Relaxed structures from a DFT study of a free-standing (001) film of 6 cation layers cut from polar orthorhombic (Pca21) HfO2; polar axis c, at +3% biaxial strain, bare, faces named by its polarization as cut

They can include metastable forms, forms that only their symmetry keeps from distorting, and reference structures, such as a clean host or a free molecule. Many lattices were held, and may come from another functional. Learned potentials proposed many of the starting structures, and made any amorphous part.

A film (12 Hf and 24 O atoms), relaxed in r2SCAN+rVV10:
36
Lattice="5.1651 0 0 0 5.3815 0 0 0 29.1" pbc="T T F"
O 2.118 0.727 7.005
O 4.701 3.417 7.005
Hf 0.773 2.104 7.795
Hf 3.355 4.794 7.795
O 4.849 0.553 8.542
O 2.267 3.243 8.542
O 0.145 2.687 9.744
O 2.727 5.378 9.744
Hf 4.235 1.161 10.52
Hf 1.653 3.852 10.52
O 2.737 2.334 11.317
O 0.154 5.024 11.317
O 5.009 1.913 12.4
O 2.426 4.604 12.4
Hf 0.917 0.39 13.206
Hf 3.5 3.081 13.206
O 2.427 1.555 14.016
O 5.01 4.245 14.016
O 0.154 1.133 15.084
O 2.737 3.824 15.084
Hf 1.664 2.298 15.894
Hf 4.247 4.989 15.894
O 2.738 0.775 16.7
O 0.155 3.466 16.7
O 5.009 0.354 17.783
O 2.427 3.045 17.783
Hf 3.511 1.526 18.58
Hf 0.928 4.217 18.58
O 2.436 0 19.356
O 5.019 2.691 19.356
O 2.897 2.135 20.557
O 0.314 4.826 20.558
Hf 1.808 0.584 21.304
Hf 4.39 3.275 21.305
O 0.462 1.961 22.095
O 3.045 4.652 22.095

A film (12 Hf and 24 O atoms), relaxed in r2SCAN+rVV10:
36
Lattice="5.1651 0 0 0 5.3815 0 0 0 29.1" pbc="T T F"
O 5.154 1.823 7.006
O 2.571 4.514 7.006
Hf 1.227 0.511 7.796
Hf 3.81 3.202 7.796
O 2.723 1.649 8.543
O 0.14 4.34 8.543
O 0.605 1.09 9.746
O 3.188 3.781 9.746
Hf 2.117 2.25 10.523
Hf 4.7 4.941 10.523
O 3.211 0.741 11.327
O 0.628 3.432 11.327
O 0.313 0.341 12.391
O 2.896 3.032 12.391
Hf 4.029 1.488 13.207
Hf 1.446 4.179 13.207
O 2.578 0.341 14.028
O 5.16 3.032 14.028
O 4.849 0.737 15.073
O 2.266 3.428 15.073
Hf 0.766 2.252 15.891
Hf 3.349 4.943 15.891
O 2.279 1.088 16.7
O 4.861 3.778 16.7
O 0.009 1.509 17.781
O 2.592 4.199 17.781
Hf 1.511 0.338 18.581
Hf 4.093 3.029 18.581
O 2.589 1.861 19.358
O 0.006 4.552 19.358
O 4.72 2.408 20.552
O 2.137 5.099 20.552
Hf 3.228 1.266 21.301
Hf 0.646 3.957 21.301
O 1.992 2.58 22.094
O 4.575 5.271 22.094
